Simulation summary

ScNbF8 in Amm2 by QSGW => calculated smallest direct gap 9.716 eV
Rb2KNb3O9 in P3m1, at a pressure of 12 GPa by HSE06+BSE => reflectance at 589 nm 17.16 %, refractive index at 589 nm 2.414
NiAg in Pmma, ferromagnetic configuration by TM => density of states within about 0.4 eV of the Fermi level 1.254 states/eV per atom, spin polarisation near the Fermi level -38.56 %, largest spin moment on one atom 0.346 μB
Mn3HgS4 in Pmm2 by WC (remark: not the ground state) => net moment 1.87 μB/atom
InAl5As4P2 in P3m1, at a pressure of 4 GPa by MACE-MPA-0+D3(BJ) (machine-learned potential) => volume 21.9 Å³/atom
Hf2Zr2NbS10 in P3m1 by PBEsol+DMFT => largest lasting moment of a d shell in the paramagnet 0.284 μB, largest instantaneous moment of a d shell 1.694 μB, mass enhancement of the quasiparticles 1.205
MnFe3Ni3 in R3m by SevenNet-0 (machine-learned potential) => elastic constant C44 13.51 GPa, Poisson's ratio (Hill average) 0.418
CaTiPb2O6 in F-43m by hybrid DFT (HSE06) => energy of formation -1.97 eV/atom
C3H6N8O in P2_1/c, at a pressure of 4 GPa by r2SCAN+D3(BJ) (remark: without LO-TO splitting) => top optical phonon 3477 cm-1
C5H5Cl3Zr in P2_1/m, at a pressure of 1.5 GPa by PET-OMat-S+D3(BJ) (machine-learned potential) => volume 13.3 Å³/atom
VSnPtSe6 in Cm, without spin polarization by DFT-LDA => calculated band gap 0.00 eV
CaLa2RhO6 in R-3, -0.75% (0001) biaxial strain by PET-OMat-S (machine-learned potential) => energy relative to the unstrained cell 1.171 meV/atom, mean in-plane stress, positive in tension -1.792 GPa